compound & symmetry & case & functional & remark & result & measured \\
\hline
Cd3SSe3Zn & P3m1, trigonal & - & HSE06 & - & theoretical widest gap near the Fermi level 1.589 eV; theoretical gap between filled and empty levels 1.589 eV & - \\
(11-20)-oriented AlMoN2 surface & P3m1, trigonal & 4.5-Å-thick slab & r2SCAN+SOC & doubtful: it includes the strain energy of another functional's geometry & surface energy 1.51 J/m2 & - \\
Cd2MgO6Zn3 & Pm, monoclinic & In dopant on a Cd site (site 1 of 2), 1 out of 4 & r2SCAN & - & substitution energy -0.70 eV & - \\
NbSe8TiW2 & P-6m2, hexagonal & - & optB88-vdW & - & density of states within about 0.4 eV of the Fermi level 0.366 states/eV per atom & - \\
Cs2Pd3S4 & Fmmm & (110) surface, 8.1 Å film & r2SCAN & - & mean distance to the nearest neighbour 2.579 Å; shortest distance between two atoms 2.283 Å & - \\
Rb3S2Se2Ta & Fmm2, orthorhombic & - & HSE06 & - & theoretical band gap 3.28 eV & - \\
(010)-oriented Fe2Si4Zr3 surface & C2/m, monoclinic & 3.9-Å-thick slab & LDA & - & density of states within about 0.2 eV of the Fermi level 0.755 states/eV per atom & - \\
hexagonal GaN & - & Ca dopant on a Ga site, 1 out of 18 & r2SCAN & - & net spin moment of the cell 0.999 μB; largest spin moment on one atom 0.152 μB & - \\
Sr2ZrO4 & Pbam & (010) surface, 10.2 Å film & r2SCAN & - & ionization energy 4.56 eV & - \\
MgN4Si2Zn & I-4, tetragonal & - & PBEsol & doubtful: it relaxed to a cell whose proportions differ from the given one's by over 8% & energy of mixing from ZnSiN2 and MgSiN2 in the I-42d structure -4.191 meV/atom & - \\
(110)-oriented orthorhombic GeNi surface & - & 7.2-Å-thick slab & optB86b-vdW & - & density of states within about 0.2 eV of the Fermi level 0.554 states/eV per atom & - \\
GeSeSn2Te3 & Cm, monoclinic & - & PET-OMAD-S (machine-learned potential) & - & bulk modulus 36 GPa & - \\
In3AsSb2 & P-4m2 & Sn substituting for In (site 3 of 4), 1 in 12 & r2SCAN & - & lattice constant a 4.565 Å; lattice constant c 19.18 Å; mean distance from the doped site to its 4 nearest neighbours 2.792 Å; change in volume per atom 1.071 % & - \\
AlInSb2 & R3m, rhombohedral & Si dopant on an Al site (site 2 of 2), 1 out of 8 & r2SCAN & - & substitution energy 1.70 eV & - \\
Te2V & P-3m1, trigonal & Mn dopant on a vanadium site, 1 out of 9 & HSE06 & - & density of states within about 0.4 eV of the Fermi level 0.316 states/eV per atom; spin polarisation near the Fermi level 24.78 %; net spin moment of the cell 15.29 μB; largest spin moment on one atom 3.876 μB & - \\
AlBP2 & Pmn21 & In substituting for Al, 1 in 8 & r2SCAN & - & lattice constant a 3.485 Å; lattice constant b 6.368 Å; lattice constant c 5.762 Å; mean distance from the doped site to its 4 nearest neighbours 2.459 Å; change in volume per atom 1.429 % & - \\
wurtz-stannite CdCu2S4Si & - & - & r2SCAN+D4 & - & theoretical widest gap near the Fermi level 1.435 eV; theoretical gap between filled and empty levels 1.435 eV & band gap = 2.45 eV (orthorhombic) \\
L12 Pt3Sn & Pm-3m & Ca substituting for Sn, 1 in 8 & PBEsol & - & density of states within about 0.4 eV of the Fermi level 0.418 states/eV per atom & - \\
Ag8Ba3 & Immm, orthorhombic & Pd dopant on an Ag site (site 3 of 4), doped with 12.5% palladium & PBEsol & - & density of states within about 0.4 eV of the Fermi level 0.379 states/eV per atom & - \\
(100)-oriented Ni5Pt4 surface & I4/mmm, tetragonal & 15.6-Å-thick slab & PBEsol & - & net moment 0.52 μB/atom & - \\
GeSc & Cmcm, orthorhombic & As dopant on a Ge site, doped with 12.5% arsenic & LDA & - & density of states within about 0.4 eV of the Fermi level 0.497 states/eV per atom & - \\
PtZn3 & C2/m, monoclinic & neutral Zn vacancy (site 1 of 3), 32-atom supercell & BEEF-vdW & - & density of states within about 0.4 eV of the Fermi level 0.306 states/eV per atom & - \\
alpha-O3SiSr & - & Y dopant on a Sr site (site 1 of 2), 1 out of 6 & MACE-MPA-0 (machine-learned potential) & - & substitution energy 0.00 eV & - \\
θ-NTa & P-6m2, hexagonal & P dopant on a N site, 1 out of 18 & r2SCAN & - & density of states within about 0.4 eV of the Fermi level 0.044 states/eV per atom & - \\